Computed values

Q: What does GW (G0W0@r2SCAN) give for potassium hexafluorovanadate(V) (KVF<sub>6</sub>) (No. 225)?
A: The calculated band gap is 7.60 eV.

Q: What does r2SCAN+U give for CoMnCrO<sub>4</sub> (No. 74)?
A: The volume is 10.6 Å³ per atom.

Task: estimate the r2SCAN+U result for Rb<sub>2</sub>MnCl<sub>6</sub> (No. 225).
Answer: density 2.98 g/cm³

Q: What does PBE give for MnHfO3 (R-3)?
A: The energy of formation is -2.54 eV per atom.

Task: estimate the r2SCAN result for ScAuAl (No. 190).
Answer: bulk modulus 116 GPa

Task: estimate the r2SCAN result for CoSiTe (No. 14).
Answer: shear modulus 91 GPa and Young's modulus 218 GPa

Task: estimate the r2SCAN result for Fe4TlSb12 (Im-3).
Answer: density 7.90 g/cm³, energy above competing phases 42 meV/atom, cohesive energy 2.98 eV/atom and states at Fermi level 0.23 per eV per atom

Task: estimate the r2SCANh result for LiBaSb (P63/mmc).
Answer: energy of formation -1.19 eV per atom